Simulation summary

hexagonal CsO₉W₃ in P6/mmm, #191 (-1% axial strain in the [0001] direction) was studied in SevenNet-l3i5 (machine-learned potential), where its volume equals 14.6 Å³ per atom.